Ca2Rh3As (space group R-3m); PET-OMAD-S (machine-learned potential); Hill shear modulus: 49.46 GPa; modulus of elasticity (Hill average): 130.8 GPa; elastic stiffness c11: 203.4 GPa; elastic stiffness c12: 74.58 GPa; elastic stiffness c13: 83.32 GPa; elastic stiffness c33: 215.4 GPa
GaZr2C (space group R3m, #160); PET-OMat-S (machine-learned potential); Hill shear modulus: 69.96 GPa; modulus of elasticity (Hill average): 174.1 GPa; elastic stiffness c11: 226.9 GPa; elastic stiffness c12: 72.08 GPa; elastic stiffness c13: 59.79 GPa; elastic stiffness c33: 190.4 GPa